Calculated properties

At the r2SCAN level, Be(BF$_{4}$)$_{2}$ (beryllium tetrafluoroborate) (P4/ncc) shows a volume of 12.5 Å³ per atom.
According to r2SCAN+U, F12 Fe3 Li2 Ni1 (P2) has a volume of 11.0 Å³ per atom.